Simulation summary

With r2SCAN, we obtain for Sn migration in bulk Rh (remark: this method missed its lab check) a migration barrier of the pair of substitutional Sn and a vacancy on Rh sites of 1.92 eV.